Simulation summary

formula & symmetry & functional & remark & result \\
\hline
CaGa$_2$TiO$_6$ & R3, No. 146 & DFT (r2SCAN) & doubtful & hole mass (harmonic mean over directions) 3.017 m_e \\
Na$_2$HfTeO$_6$ & R$\bar{3}$, No. 148 & DFT (r2SCAN) & - & hole mass (harmonic mean over directions) 3.042 m_e \\
SiGe$_9$ & R3m, No. 160 & DFT (r2SCAN) & - & hole mass (harmonic mean over directions) 0.075 m_e \\
CsBaBr$_3$ & I4/mcm, No. 140 & HISS & doubtful & hole mass (harmonic mean over directions) 1.826 m_e \\
MgAg$_2$SiTe$_4$ & I$\bar{4}$, No. 82 & DFT-PBEsol & - & hole mass (harmonic mean over directions) 0.250 m_e; shear modulus (Hill average) 14.12 GPa; Young's modulus (Hill average) 38.44 GPa; elastic constant C11 58.22 GPa; elastic constant C12 39.08 GPa \\
magnesium ditantalate (MgTa$_2$O$_6$) & Amm2, No. 38 & PBEsol+U & doubtful & hole mass (harmonic mean over directions) 3.127 m_e \\
AgInSnO$_4$ & I$\bar{4}$, No. 82 & DFT (r2SCAN) & - & hole mass (harmonic mean over directions) 3.548 m_e \\
HgCd4Se5 & R3m & DFT (r2SCAN) & - & hole mass (harmonic mean over directions) 0.166 m_e \\
CdSbP & C2, No. 5 & LAK & - & hole mass (harmonic mean over directions) 0.205 m_e \\
MgIn$_2$GeN$_4$ & I$\bar{4}$2m, No. 121 & AM05 & - & hole mass (harmonic mean over directions) 0.269 m_e \\
LiAgSe & Cmme, No. 67 & rSCAN & - & hole mass (harmonic mean over directions) 0.491 m_e \\
Pb$_3$ZnSTe$_3$ & Amm2, No. 38 & DFT (LDA) & - & hole mass (harmonic mean over directions) 0.223 m_e \\
Hf2N2Te & Immm & DFT-PBEsol & - & hole mass (harmonic mean over directions) 0.654 m_e; shear modulus (Hill average) 54.61 GPa; Young's modulus (Hill average) 142.8 GPa; Poisson's ratio (Hill average) 0.307; longitudinal speed of sound in a polycrystal 4.666 km/s \\
CsRbLi4Bi2 & Pmm2 & TASK & doubtful & hole mass (harmonic mean over directions) 0.412 m_e \\
CdZn4S5 & R3m & r²SCAN+D3(BJ) & - & hole mass (harmonic mean over directions) 0.579 m_e \\
Hf$_2$SnS$_4$Se$_2$ & P$\bar{3}$m1, No. 164 & SCAN+rVV10 & - & hole mass (harmonic mean over directions) 0.552 m_e \\
CsLiZnTe$_2$ & P3m1, No. 156 & DFT-PBEsol & - & hole mass (harmonic mean over directions) 0.389 m_e; shear modulus (Hill average) 14.44 GPa; Young's modulus (Hill average) 36.42 GPa; elastic constant C11 44.46 GPa; elastic constant C12 16.24 GPa \\
TlAgNa2Cl6 & R3, No. 146 & DFT (LDA) & doubtful & hole mass (harmonic mean over directions) 1.696 m_e \\
ZrNbO$_4$F & P222$_1$, No. 17 & DFT (r2SCAN) & - & hole mass (harmonic mean over directions) 1.889 m_e \\
CdInAlSe$_4$ & I$\bar{4}$, No. 82 & DFT-PBEsol & - & hole mass (harmonic mean over directions) 0.300 m_e; shear modulus (Hill average) 16.55 GPa; Young's modulus (Hill average) 42.39 GPa; elastic constant C11 46.75 GPa; elastic constant C12 20.66 GPa \\
ScAl4As5 & I-4 & DFT-PBEsol & - & hole mass (harmonic mean over directions) 0.530 m_e; shear modulus (Hill average) 24.16 GPa; Young's modulus (Hill average) 64.84 GPa; elastic constant C11 93.95 GPa; elastic constant C12 52.21 GPa \\
Li$_6$OTe$_2$ & P$\bar{3}$m1, No. 164 & DFT-PBEsol & - & hole mass (harmonic mean over directions) 0.433 m_e; shear modulus (Hill average) 22.36 GPa; Young's modulus (Hill average) 55.61 GPa; elastic constant C11 74.15 GPa; elastic constant C12 23.43 GPa \\
GaB$_3$N$_4$ & P$\bar{4}$3m, No. 215 & DFT-PBEsol & - & hole mass (harmonic mean over directions) 0.681 m_e; shear modulus (Hill average) 239.9 GPa; Young's modulus (Hill average) 574.2 GPa; highest zone-centre vibration of the computed cell 1012 cm⁻¹; energy of mixing from GaN and BN in the F-43m structure 327.6 meV/atom; Poisson's ratio (Hill average) 0.197 \\
La$_2$CN$_2$O$_2$ & P$\bar{3}$m1, No. 164 & DFT (LDA) & doubtful & hole mass (harmonic mean over directions) 1.988 m_e \\